Simulation summary

Compound, Space group, Case, measured, Theory, Remark, Formation enthalpy [eV/atom]
tetragonal RbClF, "I4/mmm, No. 139", -, -, PBEsol, -, -1.87
Lu2Ge2Te7, C2/m, -, -, r2SCAN, -, -0.50
orthorhombic MnAu2In, "Pmmm, No. 47", -, -, LDA, -, 0.04
monoclinic Ti5Ir, "C2/m, No. 12", -, -, MS-B86bl, doubtful: it includes the strain energy of another functional's geometry, -0.35
tetragonal ZrPd5Ga, "P4/mmm, No. 123", -, -, HSE06, -, -0.92
trigonal CdHg3Zn4Se8, "P3m1, No. 156", -, -, BEEF-vdW, doubtful: it includes the strain energy of another functional's geometry, -0.42
monoclinic Y2Sc2InN5, "C2, No. 5", -, -, MACE-MPA-0 (machine-learned potential), -, -1.39
cubic LiHfRhSn, "F-43m, No. 216", -, -, HSE06, -, -0.90
tetragonal Hf6ZrTiAs2, "P4/mmm, No. 123", -, -, HSE06, -, 0.06
trigonal ordered Sr0.25Ca0.75Au, "P3m1, No. 156", -, -, PET-OMat-S (machine-learned potential), -, -0.60
orthorhombic CaAg5AlGa, "Cmcm, No. 63", -, -, r2SCAN, -, -0.09
rhombohedral K5CuAs2, "R-3m, No. 166", -, -, SCAN, doubtful: it includes the strain energy of another functional's geometry, -0.44
RuCu3Al, I4mm, -, -, PBEsol, -, 0.05
tetragonal K2GeI6, "I4/m, No. 87", -, -, PBEsol+D3, -, -1.28
In3Ga3P5As, P3m1, -, -, PBEsol, -, -0.26
hexagonal BaInP, "P63/mmc, No. 194", -, -, PBEsol, -, -0.55
trigonal Ta2HfS2Se4, "P3m1, No. 156", -, -, HSE06+D3(BJ), doubtful: it includes the strain energy of another functional's geometry, -1.13
monoclinic Ag5SbS4, "C2/m, No. 12", -, -, SOGGA, -, -0.04
tetragonal Sc4AsTe4, "I4/m, No. 87", -, -, r2SCAN, -, -1.40
monoclinic RaSrSTe, "Cm, No. 8", -, -, HSE06, -, -2.01
orthorhombic Ir3Rh3Pt2Al8, "Fmm2, No. 42", "Fmm2 configuration, 71% heteroatomic pairs", -, r2SCAN, -, -1.06
wolframite-type nickel molybdate, "P2/c, No. 13", -, NiMoO4 (C2/m): formation enthalpy = -251.3 kcal/mol (298 K), LDA, doubtful: it includes the strain energy of another functional's geometry, -1.82
orthorhombic Nb2MoWS8, "Pmm2, No. 25", -, -, PET-OMAD-S (machine-learned potential), doubtful: it includes the strain energy of another functional's geometry, -1.04
hexagonal SrAgSn, "P-6m2, No. 187", -, -, PBEsol, -, -0.53